DFT results

When Mg3Ru2Ag [P4/mmm] is calculated with HSE06, the E_form is -0.03 eV atom⁻¹. When Hg3SbAs2P3 [Cm] is calculated with optB88-vdW (remark: doubtful: it includes the strain energy of another functional's geometry), the E_form is 0.06 eV atom⁻¹. When HfSSe [P3m1] is calculated with r2SCAN+D3(BJ), the E_form is -1.50 eV atom⁻¹. When Cd3ZnO4 [I4/mmm] is calculated with PBEsol, the E_form is -1.10 eV atom⁻¹. We ran MACE-MPA-0 (machine-learned potential) on Mo6IrCu [Pm-3] and found that its E_form is 0.01 eV atom⁻¹. When Cs3KH4O4 [P1] is calculated with SevenNet-l3i5 (machine-learned potential), the E_form is -1.28 eV atom⁻¹. When KSrTi2O6 [P4/mmm] is calculated with WC, the E_form is -3.03 eV atom⁻¹. When KGaAsH [P3m1] is calculated with RPA@r2SCAN, the E_form is -0.48 eV atom⁻¹. We ran PBEsol on TiPdNiIn [F-43m] and found that its E_form is -0.46 eV atom⁻¹. We ran SCAN+rVV10 on Ti2NbAl5 [I4/mmm] (remark: doubtful: it includes the strain energy of another functional's geometry) and found that its E_form is -0.43 eV atom⁻¹. We ran vdW-DF-cx on AgSn4 [I4/mmm] and found that its E_form is -0.02 eV atom⁻¹. When HfNi6Sn [P4/mmm] is calculated with TM, the E_form is -0.40 eV atom⁻¹. We ran LDA on SrPtZn2Ga [Imm2] and found that its E_form is -0.52 eV atom⁻¹. When Hf3PtSe8 [P-3m1] is calculated with rVV10, the E_form is -1.04 eV atom⁻¹. We ran MS1 on CdHg3ZnS5 [R3m] and found that its E_form is -0.34 eV atom⁻¹. When Zr2InN [R-3m] is calculated with r2SCAN, the E_form is -1.19 eV atom⁻¹.